DFT results

KY(SeO3)2 (Pnma) | HSE06 | calculated band gap Eg 5.71 eV
MgB2O4 (P21/c) | HSE06 | calculated band gap Eg 8.10 eV
KP2N3F2 (Pmn2_1) | HSE06 | calculated band gap Eg 6.33 eV
BaPt2P2 (P4/mmm) | r2SCAN | calculated band gap Eg 0.00 eV
K3ZnGa8 (I-4m2) | PBEsol | calculated band gap Eg 0.00 eV
CsCdBi (P6_3/mmc) | HSE06 | calculated band gap Eg 0.00 eV
Li2AgAl (Fm-3m) | r2SCAN | calculated band gap Eg 0.00 eV
double perovskite Ba2YSbO6, start: r²SCAN | GW (G₀W₀@r2SCAN) | calculated band gap Eg 6.33 eV